Compound & Symmetry & Case & Functional & Remark & Result \\
\hline
α-PbO2-type tin dioxide & - & Lu on the Sn site (LuSn), doped with 12.5% lutetium & GGA-PBEsol & - & net spin magnetization integrated over the cell 1 μ_B; highest spin magnetic moment among all atomic sites 0.138 μ_B \\
Ti2InN & P63/mmc & Rh substituting for In, 1 in 8 & r2SCAN+SOC & - & density of states within about 0.4 eV of the Fermi energy 0.486 states/eV per atom \\
silicon carbide & No. 156 & Cl on the C site (ClC) (site 2 of 5), sublattice concentration 1/20 & LDA & doubtful & net spin magnetization integrated over the cell 0.066 μ_B; highest spin magnetic moment among all atomic sites 0.001 μ_B \\
W2Mo4C5Si & P3m1 & Ga substituting for Si, 1 in 4 & r²SCAN & - & density of states within about 0.4 eV of the Fermi energy 0.343 states/eV per atom \\
Mn2Fe & C2/c & - & GGA-PBEsol & - & density of states within about 0.2 eV of the Fermi energy 1.082 states/eV per atom \\
Hf₃TiS₂Se₆ & No. 156 & Bi on the Se site (BiSe) (site 4 of 6), sublattice concentration 1/18 & r2SCAN+D3(BJ) & - & ΔE_sub 3.12 eV \\
SrNi₂As₂O₈ & No. 148 & neutral Ni-site vacancy (VNi), supercell of 52 atoms & r²SCAN & - & average outward relaxation of the first-neighbor shell around the defect 0.153 Å; greatest distance moved by any host atom 0.287 Å \\
TaSe2 & R-3m & sheet, 2 layers & rVV10 & - & density of states within about 0.2 eV of the Fermi energy 0.605 states/eV per atom \\
TiRuNiAl & F-43m & neutral Al-on-Ru antisite, 32-atom cell, from the pure elements & PET-OMat-S (machine-learned potential) & - & defect formation enthalpy ΔH_f 1.46 eV \\
Li₅HF₄ & No. 166 & - & HSE & - & calculated widest band gap in the vicinity of the Fermi level 6.476 eV; calculated highest occupied to lowest unoccupied eigenvalue gap 6.476 eV \\
D024 TiPt3 & P63/mmc & Mg substituting for Ti (site 2 of 2), 1 in 12 & optB88-vdW & doubtful: it includes the strain energy of another functional's geometry & ΔE_sub 0.43 eV \\
Sn₃AsTe₂(110) slab & No. 139 & 12.1-Å-thick slab & LDA (VWN) & doubtful: it includes the strain energy of another functional's geometry & surface energy per unit area 0.31 J m-2 \\